Simulation summary

1. Y3Mg2H4 (#139): DFT (r2SCAN) formation energy per atom -0.55 eV/atom
2. MnPdF6 (R-3): r2SCAN+U formation energy per atom -2.10 eV/atom
3. Ba6GeN3 (#176): DFT (r2SCAN) formation energy per atom -0.56 eV/atom
4. β-Co(OH)2: hybrid DFT (HSE06) formation energy per atom -1.23 eV/atom [measured: formation enthalpy = -539.7 kJ/mol, or -1.119 eV/atom (pink, 298.15 K)]
5. B2H2S3 (P-1): r2SCAN+D4 formation energy per atom -0.30 eV/atom
6. KBiGeS4 (#14): r2SCAN+rVV10 formation energy per atom -0.76 eV/atom
7. Cs2Te3 (#36): DFT (r2SCAN) formation energy per atom -0.92 eV/atom
8. Li2ZnIn2S5 (#2): r2SCAN+rVV10 formation energy per atom -1.01 eV/atom
9. Cu2Mn3Te4 (#121): r2SCAN+rVV10 formation energy per atom -0.35 eV/atom
10. RbAgCl4 (I4/mcm): r2SCAN+rVV10 formation energy per atom -1.08 eV/atom
11. RhTa2S6 (C2/m): rev-vdW-DF2 formation energy per atom -0.91 eV/atom
12. V5Si3O (P63/mcm): DFT-PBE formation energy per atom -0.85 eV/atom